Simulation summary

With DFT-r2SCAN, we obtain for Mg2Ti3O8 [P63mc] a bulk modulus B of 153 GPa. Calculations on Zn3Ir3Ni2 [Cmmm] with DFT-r2SCAN yield a bulk modulus B of 213 GPa. Calculations on DyNaO2 [Fd-3m] with r²SCAN+rVV10 yield an energy separation to the next conduction band at the CBM of 0.00 eV, a smallest separation ΔE_min to the next band for near-edge hole states of 0.00 eV, a lowest hole effective mass in any crystal direction of 4.73 m_e, a hole effective mass in the heaviest direction of 4.73 m_e, an absolute VBM offset between spin channels of 0.00 eV and a VB1–VB2 splitting at the VBM of 0.00 eV. With DFT-HSE06, we obtain for In3CdMgCu3Si4S16 [P-4] a calculated SOC-corrected band gap of 2.72 eV.